Within r2SCAN, ZrTaNb2 (Fm-3m, #225) is found to have a real part of the dielectric constant at a wavelength of 633 nm of -6.9 and an imaginary part of the dielectric function at 633 nm of 7.8. Within r2SCAN, Ag3Ga4 (C2/m) is found to have a real part of the dielectric constant at a wavelength of 633 nm of -21 and an imaginary part of the dielectric function at 633 nm of 30. Within r2SCAN+rVV10, C10H8Br4Cu2S8 (P2_1/c, #14) is found to have a real part of the dielectric constant at a wavelength of 633 nm of 4.0 and an imaginary part of the dielectric function at 633 nm of 0.37. Within r2SCAN, Ca2PtGe3 (Fmmm, #69) is found to have a real part of the dielectric constant at a wavelength of 633 nm of 12 and an imaginary part of the dielectric function at 633 nm of 12. Within r2SCAN, Rh3Ir2Pt3 (Immm, #71) is found to have a real part of the dielectric constant at a wavelength of 633 nm of -31 and an imaginary part of the dielectric function at 633 nm of 29. SrScPt2In (I-4m2, #119) was studied in r2SCAN, where its real part of the dielectric constant at a wavelength of 633 nm equals 1.4 and its imaginary part of the dielectric function at 633 nm equals 14. Ca8Au2In (C2/m) was studied in r2SCAN, where its real part of the dielectric constant at a wavelength of 633 nm equals -8.0 and its imaginary part of the dielectric function at 633 nm equals 9.9. Within r2SCAN, ScMgCu10 (Pmmm) is found to have a real part of the dielectric constant at a wavelength of 633 nm of -11 and an imaginary part of the dielectric function at 633 nm of 14. Within r2SCAN+rVV10, YZrSb2 (R-3m, #166) is found to have a real part of the dielectric constant at a wavelength of 633 nm of 6.8 and an imaginary part of the dielectric function at 633 nm of 12. Within r2SCAN, Ca2Au2Sn (Immm, #71) is found to have a real part of the dielectric constant at a wavelength of 633 nm of -13 and an imaginary part of the dielectric function at 633 nm of 15. Within r2SCAN, SrNiPd2In4 (R-3m, #166) is found to have a real part of the dielectric constant at a wavelength of 633 nm of -5.3 and an imaginary part of the dielectric function at 633 nm of 13. Within r2SCAN+rVV10, In5Te6 (C2/m, #12) is found to have a real part of the dielectric constant at a wavelength of 633 nm of 11 and an imaginary part of the dielectric function at 633 nm of 8.5.